Formula  Case  Theory  Remark  Initial-state chemical shift of the In 1s binding energy from its mean in the defect-free film [eV]  In 1s binding energy shift in the initial-state approximation, relative to the same atom without the defect [eV]
amorphous InGaZnO4  In atom (bonded to 6 O; 2.81 Å from the defect) at an O vacancy holding two H (charge +2; as one H on metal and a hydroxyl; the missing O was bonded to 1 In, 1 Ga and 1 Zn; nearest metals Ga at 1.8 Å, In at 2.4 Å, Zn at 2.5 Å, Zn at 3.0 Å and Ga at 3.6 Å)  r2SCAN meta-GGA  not checked against measurements; a learned potential made the glass; without the cell's charged background, about 0.2 eV higher per unit of positive charge; with the core hole its sign may differ  -0.05  0.16